Calculated properties

alpha-Al2O3 (space group R-3c, No. 167), C_Al-H_i complex, in its lowest form at each charge; DD-r2SCAN (remark: not checked against measurements); relaxation volume in charge state 0: 1.7 Å³; formation energy sensitivity to equibiaxial tensile strain in the (001) plane for the defect with charge 0, ∂E_form/∂ε: 156 meV/%; strain coefficient of the formation energy for uniaxial stress along [100], tension positive, charge state q = 0: 55 meV/%
HfO2 (space group Pca2_1, No. 29), La_Hf-Mg_Hf complex, in its lowest form at each charge; r²SCAN (remark: not checked against measurements); V_rel (q = -1, EF = VBM): 11.8 Å³; ΔV_rel (q = -1, EF = EC): 10.1 Å³; gradient of formation energy against tensile biaxial strain, (001) plane, charge -1, p-type limit (EF at VBM): -162 meV/%; strain coefficient of the formation energy for uniaxial stress along [100], tension positive, charge state q = -1, EF = VBM: -47 meV/%
quartz (SiO2) (space group P3_221, No. 154), Ga_Si-Ga_Si complex, in its lowest form at each charge; HSE06 (remark: not checked against measurements); V_rel (q = -1, EF = VBM): 18.6 Å³; ΔV_rel (q = -1, EF = EC): 1.7 Å³
zinc-blende GaAs (space group F-43m, No. 216), point defect W_Ga, in its lowest form at each charge; HSE06 (remark: the spin is unsure); relaxation volume in charge state 0: 3.0 Å³; min. slope of formation energy vs. (001) biaxial tensile strain across orientational variants of the defect, charge 0: -22 meV/%; largest (most positive or least negative) strain derivative of the formation energy among defect orientations, (001) biaxial tension, q = 0: -1 meV/%; strain derivative of the defect formation energy for uniaxial stress along [110] (tensile strain positive), charge state 0, minimum over defect orientations: -11 meV/%; dE_f/dε for uniaxial stress ∥ [110] (ε > 0 in tension, q = 0, max. over orientations): -1 meV/%
MgO (space group Fm-3m), F on O's site next to Li on Mg's site, in its lowest form at each charge; DD-r2SCAN (remark: not checked against measurements); relaxation volume in charge state 0: 0.0 Å³; min. slope of formation energy vs. (001) biaxial tensile strain across orientational variants of the defect, charge 0: -8 meV/%; largest (most positive or least negative) strain derivative of the formation energy among defect orientations, (001) biaxial tension, q = 0: 4 meV/%; strain derivative of the defect formation energy for uniaxial stress along [110] (tensile strain positive), charge state 0, minimum over defect orientations: -4 meV/%; dE_f/dε for uniaxial stress ∥ [110] (ε > 0 in tension, q = 0, max. over orientations): 2 meV/%
4H-SiC, S_C-N_i complex, in its lowest form at each charge; r²SCAN (remark: not checked against measurements); V_rel (q = -1, EF = VBM): 21.2 Å³; ΔV_rel (q = -1, EF = EC): 20.8 Å³; gradient of formation energy against tensile biaxial strain, (001) plane, charge -1, p-type limit (EF at VBM): -476 meV/%; lowest slope of formation energy vs. tensile strain among defect orientations, uniaxial stress along [100], charge -1, Fermi level at the valence band maximum: -199 meV/%; maximum strain derivative of the defect formation energy over orientations, uniaxial tension along [100], charge state -1, Fermi level at the VBM: -174 meV/%
wurtzite ZnO, Al_Zn-N_O complex, in its lowest form at each charge; DD-r2SCAN (remark: not checked against measurements); relaxation volume in charge state 0: -3.2 Å³; formation energy sensitivity to equibiaxial tensile strain in the (001) plane for the defect with charge 0, ∂E_form/∂ε: 33 meV/%; strain derivative of the defect formation energy for uniaxial stress along [100] (tensile strain positive), charge state 0, minimum over defect orientations: 8 meV/%; dE_f/dε for uniaxial stress ∥ [100] (ε > 0 in tension, q = 0, max. over orientations): 11 meV/%
Ge-I, Sb_Ge-H_i complex, in its lowest form at each charge; r²SCAN; relaxation volume in charge state 0: 15.8 Å³; formation energy sensitivity to equibiaxial tensile strain in the (001) plane for the defect with charge 0, ∂E_form/∂ε: -92 meV/%; strain derivative of the defect formation energy for uniaxial stress along [110] (tensile strain positive), charge state 0, minimum over defect orientations: -56 meV/%; dE_f/dε for uniaxial stress ∥ [110] (ε > 0 in tension, q = 0, max. over orientations): -35 meV/%
alpha-GaN, Fe_Ga-P_N complex, in its lowest form at each charge; r²SCAN (remark: not checked against measurements); V_rel (q = -1, EF = VBM): 15.3 Å³; ΔV_rel (q = -1, EF = EC): 9.5 Å³; gradient of formation energy against tensile biaxial strain, (001) plane, charge -1, p-type limit (EF at VBM): -273 meV/%; lowest slope of formation energy vs. tensile strain among defect orientations, uniaxial stress along [100], charge -1, Fermi level at the valence band maximum: -99 meV/%; maximum strain derivative of the defect formation energy over orientations, uniaxial tension along [100], charge state -1, Fermi level at the VBM: -89 meV/%
beta-Ga2O3, Mg_Ga-Si_Ga complex, in its lowest form at each charge; HSE06 (remark: not checked against measurements); relaxation volume in charge state 0: -1.8 Å³; formation energy sensitivity to equibiaxial tensile strain in the (001) plane for the defect with charge 0, ∂E_form/∂ε: 11 meV/%; strain coefficient of the formation energy for uniaxial stress along [100], tension positive, charge state q = 0: -10 meV/%